Calculated properties

Sc3O5 (P1) by r²SCAN => maximum atomic magnetic moment μ_max 0.58 μ_B, magnetization 0.00 T, energy by which FM order is favored over the best competing order -12 meV per magnetic atom
Sr2Ti2AsF5 (P2_1) by r²SCAN+U => enthalpy of formation -3.17 eV atom⁻¹